First-principles data

crystal  symmetry  case  functional  result
V3Ag  Cmmm  on the lattice of V3Zn  DFT (r2SCAN)  average DOS within approximately ±0.2 eV of the Fermi level 0.867 states/eV per atom; average v_F 3.295 10⁵ m/s; ħω_p (directional average) 5.232 eV; ρ_0λ averaged over transport directions 8.112 10⁻¹⁶ Ω m²
Rb4HgP2  R-3m  -  DFT (PBEsol)  volume 38.9 Å3/atom
ordered Au2Sn0.5Si0.5Bi2  Pm, #6  -  DFT (PBEsol)  average DOS within approximately ±0.2 eV of the Fermi level 0.471 states/eV per atom
YV2Ga2  I4/mmm, #139  pressure: 15 GPa  PET-OMat-S (machine-learned potential)  volume 15.9 Å3/atom